Relaxed structures from a DFT study of one In atom on free-standing pristine graphene, at 4% biaxial tension

They can include metastable forms and reference structures, such as a clean host or a free molecule. Learned potentials proposed many of the starting structures, and made any amorphous part.

A slab (C72In), relaxed in r2SCAN+rVV10:
73
Lattice="15.3176 0 0 -7.6588 13.2655 0 0 0 14" pbc="T T F"
C 1.285 0.763 5.807
C 3.834 0.758 5.818
C 6.383 0.756 5.821
C 8.933 0.757 5.822
C 11.481 0.758 5.82
C 14.03 0.763 5.808
C -0.001 1.506 5.808
C 2.562 1.5 5.816
C 5.107 1.495 5.82
C 7.657 1.494 5.823
C 10.207 1.495 5.822
C 12.753 1.5 5.818
C -0.001 2.979 5.817
C 2.555 2.973 5.817
C 5.106 2.969 5.821
C 7.658 2.968 5.823
C 10.209 2.969 5.823
C 12.76 2.973 5.82
C -1.28 3.711 5.819
C 1.277 3.711 5.818
C 3.83 3.707 5.82
C 6.381 3.705 5.823
C 8.933 3.706 5.824
C 11.484 3.708 5.822
C -1.278 5.182 5.821
C 1.276 5.182 5.821
C 3.829 5.181 5.821
C 6.381 5.179 5.823
C 8.934 5.179 5.824
C 11.486 5.181 5.823
C -2.556 5.918 5.822
C -0.001 5.918 5.822
C 2.553 5.917 5.821
C 5.105 5.916 5.822
C 7.657 5.915 5.823
C 10.21 5.916 5.823
C -2.554 7.39 5.823
C -0.001 7.39 5.823
C 2.552 7.389 5.822
C 5.103 7.388 5.821
C 7.657 7.388 5.821
C 10.212 7.388 5.822
C -3.83 8.125 5.822
C -1.278 8.127 5.823
C 1.275 8.127 5.823
C 3.827 8.125 5.821
C 6.38 8.124 5.82
C 8.935 8.124 5.82
C -3.828 9.599 5.82
C -1.277 9.6 5.823
C 1.275 9.6 5.823
C 3.826 9.598 5.82
C 6.379 9.595 5.817
C 8.936 9.595 5.817
C -5.103 10.334 5.818
C -2.553 10.337 5.821
C -0.001 10.338 5.823
C 2.55 10.337 5.821
C 5.1 10.333 5.818
C 7.657 10.326 5.815
C -5.097 11.806 5.816
C -2.551 11.811 5.82
C -0.001 11.811 5.822
C 2.549 11.81 5.821
C 5.094 11.806 5.816
C 7.657 11.8 5.806
C -6.374 12.544 5.807
C -3.825 12.548 5.818
C -1.276 12.549 5.821
C 1.273 12.549 5.822
C 3.822 12.548 5.819
C 6.371 12.543 5.807
In -0.002 0.028 8.194

A slab (C72In), relaxed in r2SCAN+rVV10:
73
Lattice="15.3176 0 0 -7.6588 13.2655 0 0 0 14" pbc="T T F"
C 1.266 0.71 5.806
C 3.829 0.716 5.813
C 6.375 0.721 5.814
C 8.925 0.721 5.815
C 11.475 0.721 5.815
C 14.021 0.716 5.813
C -0.02 1.453 5.806
C 2.552 1.453 5.806
C 5.101 1.458 5.813
C 7.65 1.459 5.814
C 10.2 1.459 5.815
C 12.749 1.457 5.814
C -0.02 2.938 5.806
C 2.553 2.938 5.805
C 5.102 2.934 5.813
C 7.651 2.932 5.814
C 10.2 2.932 5.815
C 12.749 2.934 5.814
C -1.297 3.675 5.813
C 1.266 3.681 5.805
C 3.829 3.676 5.812
C 6.375 3.671 5.814
C 8.925 3.67 5.815
C 11.475 3.671 5.815
C -1.29 5.148 5.813
C 3.823 5.148 5.811
C 6.374 5.145 5.813
C 8.925 5.144 5.814
C 11.477 5.144 5.815
C 1.267 5.155 5.811
C -2.565 5.883 5.814
C -0.012 5.886 5.812
C 2.545 5.886 5.811
C 5.098 5.883 5.813
C 7.649 5.881 5.814
C 10.201 5.881 5.814
C -2.563 7.356 5.814
C -0.01 7.358 5.813
C 2.544 7.358 5.812
C 5.097 7.356 5.813
C 7.649 7.354 5.814
C 10.202 7.354 5.814
C -3.84 8.092 5.814
C -1.288 8.093 5.813
C 1.267 8.094 5.813
C 3.821 8.093 5.813
C 6.372 8.091 5.813
C 8.925 8.091 5.814
C -3.838 9.564 5.814
C -1.286 9.565 5.814
C 1.267 9.566 5.813
C 3.819 9.565 5.813
C 6.371 9.564 5.814
C 8.925 9.563 5.814
C -5.115 10.299 5.814
C -2.563 10.301 5.814
C -0.01 10.303 5.813
C 2.543 10.302 5.813
C 5.095 10.301 5.814
C 7.648 10.299 5.814
C -5.114 11.771 5.814
C -2.56 11.774 5.814
C -0.009 11.776 5.814
C 2.542 11.776 5.814
C 5.094 11.774 5.814
C 7.647 11.77 5.814
C -6.393 12.502 5.813
C -3.836 12.509 5.814
C -1.285 12.513 5.814
C 1.266 12.513 5.814
C 3.817 12.512 5.815
C 6.368 12.508 5.814
In 1.268 2.205 8.195
